Simulation summary

r²SCAN predicts that Y3Ga5O12 (Ia-3d) has a F_vib(50 K) of 68 meV atom⁻¹, a F_vib(100 K) of 67 meV atom⁻¹, a F_vib(200 K) of 59 meV atom⁻¹, a F_vib(298 K) of 44 meV atom⁻¹, a F_vib(600 K) of -38 meV atom⁻¹ and a F_vib(1000 K) of -202 meV atom⁻¹.

r²SCAN+U predicts that SnCrMnO6 (P42nm) has a F_vib(50 K) of 76 meV atom⁻¹, a F_vib(100 K) of 76 meV atom⁻¹, a F_vib(200 K) of 70 meV atom⁻¹, a F_vib(298 K) of 57 meV atom⁻¹, a F_vib(600 K) of -14 meV atom⁻¹ and a F_vib(1000 K) of -164 meV atom⁻¹.

r²SCAN+rVV10 predicts that Sr6Se5S (C2/m) has a F_vib(50 K) of 23 meV atom⁻¹, a F_vib(100 K) of 18 meV atom⁻¹, a F_vib(200 K) of -6 meV atom⁻¹, a F_vib(298 K) of -41 meV atom⁻¹, a F_vib(600 K) of -193 meV atom⁻¹ and a F_vib(1000 K) of -454 meV atom⁻¹.

r²SCAN predicts that AlMg2AgS4 (I-42m) has a F_vib(50 K) of 44 meV atom⁻¹, a F_vib(100 K) of 41 meV atom⁻¹, a F_vib(200 K) of 25 meV atom⁻¹, a F_vib(298 K) of 1 meV atom⁻¹, a F_vib(600 K) of -115 meV atom⁻¹ and a F_vib(1000 K) of -327 meV atom⁻¹.